Relaxed structures from a DFT study of a neutral Zn atom on In's site in clean InAs(001)-β2(2×4)

They can include metastable forms and reference structures, such as a clean host or a free molecule. Learned potentials proposed many of the starting structures, and made any amorphous part.

A slab (As88H24In75Zn, net moment 1 μB), relaxed in r2SCAN+rVV10 with the first 56 atoms held:
188
Lattice="17.2042 0 0 0 17.2042 0 0 0 30" pbc="T T F"
H 0.987 0 6
H 3.314 0 6
H 7.615 0 6
H 9.589 0 6
H 11.916 0 6
H 16.217 0 6
H 3.314 4.301 6
H 5.288 4.301 6
H 7.615 4.301 6
H 11.916 4.301 6
H 13.89 4.301 6
H 16.217 4.301 6
H 0.987 8.602 6
H 3.314 8.602 6
H 7.615 8.602 6
H 9.589 8.602 6
H 11.916 8.602 6
H 16.217 8.602 6
H 3.314 12.903 6
H 5.288 12.903 6
H 7.615 12.903 6
H 11.916 12.903 6
H 13.89 12.903 6
H 16.217 12.903 6
As 2.15 0 6.994
As 6.452 0 6.994
As 10.753 0 6.994
As 15.054 0 6.994
As 2.15 4.301 6.994
As 6.452 4.301 6.994
As 10.753 4.301 6.994
As 15.054 4.301 6.994
As 2.15 8.602 6.994
As 6.452 8.602 6.994
As 10.753 8.602 6.994
As 15.054 8.602 6.994
As 2.15 12.903 6.994
As 6.452 12.903 6.994
As 10.753 12.903 6.994
As 15.054 12.903 6.994
In 2.15 2.15 8.514
In 6.452 2.15 8.514
In 10.753 2.15 8.514
In 15.054 2.15 8.514
In 2.15 6.452 8.514
In 6.452 6.452 8.514
In 10.753 6.452 8.514
In 15.054 6.452 8.514
In 2.15 10.753 8.514
In 6.452 10.753 8.514
In 10.753 10.753 8.514
In 15.054 10.753 8.514
In 2.15 15.054 8.514
In 6.452 15.054 8.514
In 10.753 15.054 8.514
In 15.054 15.054 8.514
As 4.315 2.107 10.041
As 12.925 2.1 10.036
As 0.02 2.168 10.034
As 8.63 2.173 10.042
As 0.021 6.44 10.02
As 8.619 6.443 10.021
As 4.325 6.517 10.022
As 12.924 6.511 10.021
As 4.315 10.71 10.043
As 12.926 10.703 10.035
As 0.02 10.768 10.034
As 8.631 10.772 10.042
As 0.021 15.036 10.021
As 8.618 15.014 10.021
As 4.325 15.082 10.022
As 12.924 15.106 10.021
In 4.344 4.327 11.487
In 12.955 4.313 11.479
In 4.391 12.909 11.53
In 12.947 12.91 11.485
In 8.659 17.18 11.533
In 0.1 4.312 11.559
In 8.713 4.325 11.566
In 0.059 8.597 11.563
In 4.448 8.6 11.641
In 8.615 8.595 11.574
In 13.008 8.6 11.633
In 0.107 12.907 11.563
In 8.666 12.906 11.602
In 0.049 17.197 11.554
In 4.405 17.181 11.606
In 13.016 17.197 11.626
As 6.508 4.313 12.991
As 15.11 4.335 12.994
As 15.11 12.935 12.991
As 2.233 4.358 13.057
As 10.864 4.354 13.057
As 2.224 8.569 13.082
As 10.805 8.566 13.082
As 15.153 8.577 13.14
As 6.509 12.767 13.074
As 2.24 12.942 13.056
As 10.854 12.938 13.054
As 2.213 17.156 13.081
As 6.55 17.184 13.11
As 10.812 17.153 13.079
As 15.153 17.178 13.143
As 6.55 8.726 13.188
In 2.264 2.172 14.497
In 10.777 2.168 14.496
In 15.122 2.216 14.544
In 6.522 6.462 14.519
In 2.321 10.774 14.537
In 10.719 10.771 14.535
In 15.122 10.817 14.544
In 6.522 14.945 14.522
In 6.52 2.192 14.553
In 15.125 6.39 14.648
Zn 6.519 10.791 14.551
In 15.125 14.986 14.646
In 2.143 6.446 14.686
In 10.901 6.443 14.685
In 2.142 15.023 14.682
In 10.901 15.019 14.68
As 0.124 2.225 15.972
As 12.918 2.207 15.973
As 0.135 10.826 15.962
As 4.51 10.823 15.964
As 8.531 10.833 15.962
As 12.906 10.808 15.961
As 4.375 2.224 16.059
As 8.667 2.233 16.057
As 4.383 6.388 16.069
As 8.662 6.377 16.068
As 4.38 14.968 16.068
As 8.665 14.958 16.067
As 13.048 6.42 16.276
As 17.202 6.418 16.277
As 13.047 15.019 16.273
As 17.202 15.016 16.275
In 4.356 8.652 17.398
In 8.685 8.65 17.384
In 4.342 17.197 17.43
In 8.702 17.196 17.417
In 16.986 0.156 17.546
In 16.992 8.767 17.547
In 13.265 0.148 17.557
In 13.257 8.76 17.557
In 13.152 4.158 17.735
In 17.098 4.164 17.745
In 4.439 4.307 17.706
In 8.607 4.306 17.714
In 4.446 12.843 17.663
In 8.6 12.842 17.671
In 13.145 12.751 17.729
In 17.103 12.757 17.74
As 6.525 -0.001 18.846
As 6.524 8.596 18.845
As 10.92 8.623 18.849
As 2.101 0.009 18.874
As 10.938 0.009 18.87
As 2.116 8.622 18.855
As 2.23 4.287 19.239
As 10.82 4.287 19.241
As 2.241 12.877 19.217
As 10.807 12.878 19.219
As 15.129 0.884 19.288
As 15.127 9.492 19.281
As 15.121 11.982 19.341
As 15.122 3.378 19.352
As 6.521 4.287 19.393
As 6.521 12.882 19.37
In 2.875 6.616 20.335
In 10.17 6.616 20.333
In 2.876 15.193 20.333
In 10.169 15.194 20.332
In 2.885 1.987 20.379
In 10.159 1.987 20.378
In 2.886 10.59 20.378
In 10.157 10.59 20.376
In 6.523 1.878 20.686
In 6.523 6.704 20.67
In 6.523 10.484 20.676
In 6.524 15.287 20.653
As 4.442 1.212 22.29
As 8.604 1.213 22.291
As 4.43 7.347 22.268
As 8.616 7.346 22.268
As 4.444 9.827 22.291
As 8.602 9.827 22.291
As 4.436 15.936 22.258
As 8.611 15.936 22.259
